Calculated properties

We ran HSE06-D3(BJ)//r²SCAN+rVV10 on the etch step (*O)SiF3 + COF2(g) → *OCOF + SiF4(g) (COF2 breaking the last Si-O back bond; once the site has reacted with 2 HF) on SiO2 (amorphous, F coverage 4.1 nm⁻²) (surface Si with pre-reaction bonds to F of 1.56, 1.57 and 1.57 Å and to O of 1.60 Å, of which the 1.60 Å one breaks, lateral cell area 1.45 nm²) (remark: not checked against measurements; a better way to the gas may need less; one patch of a glass that a learned potential made; one site of one small amorphous model; the surface is metastable, as it has a lower form) and found that its desorption energy of the gaseous product is 0.39 eV.
When the etch step (*N)2(*NH)Si(OH) + H2O(g) + H2O(g) → (*N)(*NH)Si(OH)2 + *NH + H2O(g) (H2O breaking the Si-N back bond (to *N), with a second H2O as the proton's relay) on β-Si3N4(0001) with 6.0 NH2 and 6.0 NH per nm² (1.50 nm² cell) is calculated with HSE06-D3(BJ)//r²SCAN+rVV10 (remark: not checked against measurements; a better way to the gas may need less), the desorption energy of the gaseous product is 0.31 eV.
We ran HSE06-D3(BJ)//r²SCAN+rVV10 on the reaction NH3(g) + C2H5* → NH2* + C2H6(g) (exchange with a surface group; the molecule's H atom bonds to the surface group's C atom, and the rest of the molecule stays on the surface) at a surface In atom on otherwise clean InN(10-10) (a neighbouring N bears H, 1.61 nm² cell) (remark: not checked against measurements; includes a rearrangement after desorption) and found that its desorption energy of the gaseous product is -0.18 eV.
We ran rev-vdW-DF2//r²SCAN+rVV10 on the reaction C(CH3)3* → H* + CH2C(CH3)2(g) (β-hydride elimination; the group's β H atom goes to the As atom that bore the alkyl) at two atoms of one trimer (As-C(CH3)3 and bare As) on otherwise clean GaAs(111)B-2×2 (1.66 nm² supercell) (remark: not checked against measurements; other bonds change too) and found that its desorption energy of the gaseous product is 0.30 eV.